- Co3Ni4 [I4/mmm]: r2SCAN mean phonon frequency (Co) 200 cm-1, mean phonon frequency (Ni) 212 cm-1
- defect stannite zinc selenogallate: r2SCAN mean on site force constant (Zn) 99 N/m, mean on site force constant (Ga) 152 N/m, mean on site force constant (Se) 133 N/m